DFT results

3R-molybdenum disulphide (space group R3m, rhombohedral), Rh incorporated on the Mo sublattice by DD-RSH-CAM => minimum Rh–S interatomic distance in charge state +1 2.31 angstrom, distance of the Rh atom from the lattice site, charge +1 0.27 angstrom, minimum Rh–S interatomic distance in charge state 0 2.26 angstrom, distance of the Rh atom from the lattice site, charge 0 0.49 angstrom, minimum Rh–S interatomic distance in charge state -1 2.26 angstrom, distance of the Rh atom from the lattice site, charge -1 0.58 angstrom